DFT results

| crystal | system | method | remark | result |
|---|---|---|---|---|
| breakup of surface-bound (CH3)2NNH2 into adsorbed N(CH3)2 and NH2 fragments on the (110) face of molybdenum already carrying 10.7 CO per square nanometer | periodic surface cell of 1.12 square nanometres | harmonic transition-state theory on rev-vdW-DF2 | this method missed its lab check on clean surfaces' barriers; may be too fast, as any rise to the separated fragments isn't counted | log10 of the forward rate constant in s⁻¹ at 200 °C 5.1; log10 of the forward rate constant in s⁻¹ at 300 °C 6.6; log10 of the forward rate constant in s⁻¹ at 400 °C 7.7 |
| reaction Rh(CH2CHCHCH2)(Cp)* → Rh(cyclo[CCHCHCHCH])(CH2CHCHCH2)* + H* on Rh(211) precovered with 7.9 O per nm² | periodic surface cell of 1.78 square nanometres | harmonic transition-state theory on optB88-vdW//rev-vdW-DF2 | the same calculation in rev-vdW-DF2 missed its lab check on clean surfaces' barriers; the surface itself rearranges; the layer rearranges into a higher form than its reference, and a lower one may exist; may be too fast, as any rise to the separated fragments isn't counted | log10 of the forward rate constant in s⁻¹ at 200 °C 5.0; log10 of the forward rate constant in s⁻¹ at 300 °C 6.5; log10 of the forward rate constant in s⁻¹ at 400 °C 7.5; log10 of the reactive sticking coefficient at 300 °C, neglecting site blocking by the layer 0.0 |
| (CH3)2NNH2(ads) → N(CH3)2(ads) + NH2(ads) on Ru(0001) at a 1,3-cyclohexadiene precoverage of 1.9 nm⁻² | 1.59 nm² cell, chd: 1,3-cyclohexadiene | harmonic transition-state theory on RPBE//rev-vdW-DF2 | may be too fast, as any rise to the separated fragments isn't counted; the reactant is unbound in this method, so this means little | log10 of the forward rate constant in s⁻¹ at 200 °C 10.4; log10 of the forward rate constant in s⁻¹ at 300 °C 10.9; log10 of the forward rate constant in s⁻¹ at 400 °C 11.3 |
| HCOOH* + F* → HCOO* + HF* over Ir(211) at an F precoverage of 12.8 per nm² | periodic surface cell of 1.09 square nanometres | harmonic transition-state theory on r2SCAN+rVV10//rev-vdW-DF2 | the same calculation in rev-vdW-DF2 missed its lab check on clean surfaces' barriers; the layer rearranges into a higher form than its reference, and a lower one may exist | log10 k_fwd (s⁻¹ per site, unit coverages) at 200 °C 10.1; log10 k_fwd (s⁻¹ per site, unit coverages) at 300 °C 10.7; log10 k_fwd (s⁻¹ per site, unit coverages) at 400 °C 11.1 |